Calculated properties

Heusler LuCu2In in Fm-3m, (111) top surface, current in that plane and perpendicular to [10-1], single crystal with fully diffuse surfaces by r2SCAN + a Boltzmann size-effect model (remark: not checked against measurements; its bulk resistivity comes from a calculation that missed its lab check) → electrical resistivity at T = 295 K for a square cross-section interconnect line with 5 nm width 41.7 μΩ-cm, electrical resistivity at T = 295 K for a square cross-section interconnect line with 10 nm width 27.8 μΩ-cm, electrical resistivity at T = 295 K for a square cross-section interconnect line with 20 nm width 20.6 μΩ-cm
amorphous HfO2 with 6.7 OH per nm², C atom (bonded to 2 H, O and C; one of 4 alike) of intact adsorbed Si(OEt)4, coverage 0.84 per nm² by HSE06 ΔSCF on r2SCAN+rVV10 geometries (remark: not checked against measurements; one small patch, and a learned potential made the glass; a bond of the surface opens) → core-level C 1s binding-energy shift (relative to C bonded to 2 H, O and C in gaseous Si(OEt)4) -0.83 eV
Si3N4, Si primary knock-on atom (PKA), structure: β-Si3N4, coordination: 4 N, cell: 182 atoms, temperature: 0 K, knock-on direction: approx. 3° off one of its bond axes heading toward that neighbor, angle from direction to a bonded neighbor: 3°, angle to c axis: 90°, impact parameter: 0.1 Å to N 1.7 Å ahead, recoil energy: 22.6 eV, one trajectory by r2SCAN molecular dynamics → potential energy increase ΔU with respect to the ideal lattice after 3.61 fs 5.54 eV, potential energy increase ΔU with respect to the ideal lattice after 5.45 fs 10.22 eV, potential energy increase ΔU with respect to the ideal lattice after 7.47 fs 8.99 eV, potential energy increase ΔU with respect to the ideal lattice after 10.97 fs 9.01 eV, potential energy increase ΔU with respect to the ideal lattice after 16.29 fs 12.14 eV, potential energy increase ΔU with respect to the ideal lattice after 24.18 fs 13.38 eV
Rh(211) with adsorbed BC by RPBE//rev-vdW-DF2 (remark: the same calculation in rev-vdW-DF2 missed its lab check) → formation energy referenced to gas-phase BH3, CH4 and H2 0.27 eV
polar orthorhombic (Pca21) HfO2 with Sm on 12.5% of the cation sites and compensating vacancies on 3.12% of the O sites, stress-free, one quasi-random Hf28Sm4O62 cell by DFT (LDA) (remark: not checked against measurements) → a lattice parameter 5.205 Å, lattice parameter b 5.030 Å, lattice constant c 5.079 Å
a-InGaZnO4 (low density, 4.75 g/cc), O atom (bonded to 2 In and 1 Ga at 1.82 to 2.15 Å), pristine, quenched model 4 by DFT-r2SCAN (remark: such values missed their lab check; a learned potential made the glass) → ¹⁷O quadrupolar coupling constant C_Q 4.95 MHz, electric-field-gradient (EFG) asymmetry η 0.08
Cu2O(100) with 5.6 bridging OH per nm² (a model of copper's native oxide), reaction C4H9S* + H2O → BuSH + OH* at a full inhibitor layer of butanethiol (bound by BuSH + OH* → C4H9S* + H2O; 5.6 per nm²), 1.43 nm² cell by rev-vdW-DF2//r2SCAN+rVV10 (remark: r2SCAN+rVV10 missed its lab check on layers' densities and losses) → barrier height measured from the adsorbed state 2.06 eV, ΔE‡ relative to the separated reactants 1.94 eV, energy of the separated products relative to the separated reactants 1.29 eV
nickel adatom on titanium (0001) by DFT-PBEsol (remark: the program warned about an electronic state) → shortest adatom–Ti bond length at the global-minimum site 2.35 Å, adsorption height at the most stable site, measured from the clean surface's topmost atom 1.60 Å, magnitude of the Hirshfeld atomic spin population N↑ − N↓ of the adatom at the minimum-energy site 0.01 μ_B
Ir (132) in Fm-3m, unreconstructed (111) vicinal by RPBE on rescaled PBEsol geometries (remark: not checked against measurements) → surface energy per unit area 2.60 J/m2
V_O with added H near the a-Al2O3/a-InGaZn4O7 interface, 0.1 Å from interface 1 on the amorphous Al2O3 side by DFT-r2SCAN (remark: one site in one model; not checked against measurements) → binding energy of H relative to a free H atom (positive if bound), charge state +1 before and after binding 3.53 eV
hydroxylated m-ZrO2(-111) with 4.5 × 10¹⁴ bridging OH/cm², aniline adsorbed, at a gas pressure of 10 Pa, in a 1.33 nm² simulation cell by transition-state theory on rev-vdW-DF2//r2SCAN+rVV10 (remark: not checked against measurements; includes a rearrangement of the surface) → log₁₀ of the equilibrium fractional surface coverage of the undissociated molecule at 250 °C, reactions excluded -0.5
monomeric trimethylaluminum on bare W(110), molecular adsorbate, areal density 0.88 nm⁻² by rev-vdW-DF2 (remark: the same calculation in r2SCAN+rVV10 missed its lab check; counts from the monomer, though the vapour can be largely dimers; at best metastable, as a reacted form is lower in r2SCAN+rVV10) → adsorption energy E_ads (negative = exothermic) -1.88 eV